DFT results

Q: What does r2SCAN give for an O atom (bonded to 3 Ga; 2.62 Å from the defect) at interstitial H (charge +1; as a hydroxyl; nearest metals Ga at 2.3 Å, Ga at 2.5 Å, Zn at 2.6 Å, Ga at 2.6 Å and Zn at 3.1 Å) in amorphous gallium zinc oxide with an atomic Ga:Zn ratio of 5:1 (remark: not checked against measurements; a learned potential made the glass; without the cell's charged background, about 0.2 eV higher per unit of positive charge; with the core hole its sign may differ)?
A: The initial-state O 1s binding energy relative to the average for oxygen in the defect-free film is 0.45 eV and the initial-state O 1s core-level binding energy shift relative to the same atom in the defect-free structure is -0.02 eV.

Task: estimate the PBEsol + non-self-consistent spin-orbit coupling on rescaled r2SCAN geometries result for a self-supporting film (orientation (101̄0), thickness 0.79 nm) of NbSi₂ (niobium silicide) (P6₂22, no. 180) (11 atomic layers, both faces Si-terminated and cut 0.66 Å above the next Si layer, 300 K, current along [1-210]) (remark: not checked against measurements).
Answer: ballistic conductance per unit width G/W 2.35 G₀/nm, Sharvin conductance per unit cross section GSh/A 0.233 ×10¹⁵ S/m², ballistic conductance per unit area relative to bulk 0.646 and CRTA conductivity divided by the bulk value at identical τ 0.420

Q: What does harmonic transition-state theory on RPBE//rev-vdW-DF2 give for the reaction Rh(CH2CHCH2)(CO)2* → Rh(CH2CCH2)(CO)2* + H* on Si-terminated MnP-type RhSi(011) (axes b < a < c) precovered with 3.8 N(CH3)2 per nm² (1.58 nm² cell) (remark: the barrier may be too low, as DFT didn't follow the whole path; may be too fast, as any rise to the separated fragments isn't counted; the reactant is unbound in this method, so this means little)?
A: The log10(kf/s⁻¹) at 200 °C is -1.6, the log10(kf/s⁻¹) at 300 °C is 1.1 and the log10(kf/s⁻¹) at 400 °C is 3.0.

Task: estimate the DD-r2SCAN result for the Fe–Al complex (Feᵢ–Al_{Si}) in diamond cubic Si (Fd3̄m, no. 227) (net spin 4 μB at charge +1 and 3 μB at charge 0) (remark: from an extrapolated curve; such barriers missed their lab check, and real ones can be far lower).
Answer: classical barrier to hole trapping by the defect in charge state 0, from configuration-coordinate curves 0.01 eV

Q: What does r2SCAN+rVV10//rev-vdW-DF2 give for the reaction Rh(acac)(CO)2* → Rh(acac)(CO)* + CO* on Rh(211) precovered with 1.7 acac per nm² (1.78 nm² cell, acac: acetylacetonate) (remark: the same calculation in rev-vdW-DF2 missed its lab check on clean surfaces' barriers; the slab's lower magnetic state isn't used)?
A: The activation barrier relative to the adsorbed reactant is 0.39 eV.

Task: estimate the rev-vdW-DF2//r2SCAN+rVV10 result for the etch reaction HfF4(s) + 2 THF(g) → HfF4(THF)2(g) of bulk solid phase of HfF₄ (C2/c) (remark: only r2SCAN+rVV10 has a lab check's verdict).
Answer: ΔE_overall per atom removed 0.25 eV

Task: estimate the r2SCAN+rVV10 result for layered hexagonal ZnO co-doped with 4.17 cat% Li and 4.17 cat% Y, held flat (stress-free, one quasi-random Zn44Li2Y2O48 cell) (remark: the same calculation in HSE06 missed its lab check).
Answer: calculated Eg (counting any defect levels) 1.44 eV

Task: estimate the r2SCAN with semicore states result for an O atom (bonded to 2 Ga and 2 Zn at 1.88 to 2.26 Å) in amorphous Ga-Zn oxide (Ga:Zn = 1:1) (defect-free, quenched sample 5) (remark: such values missed their lab check; a learned potential made the glass).
Answer: C_Q (e²qQ/h) of ¹⁷O 4.16 MHz

Task: estimate the HISS result for O on As's site near the interface of Al2O3 on As-terminated In0.5Ga0.5As(001) (7.3 Å into the In0.5Ga0.5As from interface 1, the upper As-terminated (001) face of In0.5Ga0.5As against Al2O3, at a site bonded to 2 Ga + 2 In) (remark: one site in one model; the same calculation in HSE06 missed its lab check).
Answer: effective correlation energy U_eff at charge state 0 -0.47 eV

Task: estimate the r2SCAN+rVV10//rev-vdW-DF2 result for MoCl₅(g) + (11/3) SiH₃CH₃(g) ⟶ MoSi₂(s) + (5/3) SiCl₃CH₃(g) + (9/2) H₂(g) + 2 CH₄(g) (remark: this method missed its lab check, putting depositions too far uphill).
Answer: reaction energy (electronic) -6.17 eV, free energy of reaction, ΔGr, at 200 °C and a partial pressure of 1 bar for each gas -7.63 eV, free energy of reaction, ΔGr, at 300 °C and a partial pressure of 1 bar for each gas -7.92 eV and free energy of reaction, ΔGr, at 400 °C and a partial pressure of 1 bar for each gas -8.22 eV

Task: estimate the r2SCAN result for a Ga atom (bonded to 5 O; 3.47 Å from the defect) at an O vacancy with two H 3.5 and 4.1 Å away (charge 0; as two H on metals; the missing O was bonded to 1 In and 2 Ga; the metals nearest to the vacant site are Ga at 2.0 Å, In at 2.0 Å, Ga at 2.3 Å, In at 3.0 Å and In at 3.5 Å) in amorphous indium gallium oxide with an atomic In:Ga ratio of 1:2 (remark: not checked against measurements; a learned potential made the glass; with the core hole its sign may differ).
Answer: initial-state Ga 1s binding energy relative to the average for gallium in the defect-free film -0.16 eV and initial-state Ga 1s core-level binding energy shift relative to the same atom in the defect-free structure -0.53 eV

Q: What does r2SCAN give for amorphous Ta₃₉Al₁₄N₄₇ with one added Re atom (relaxed from the largest voids, mean over sites) (remark: not checked against measurements; a learned potential made the glass)?
A: The solution energy referenced to bulk Re is 2.44 eV.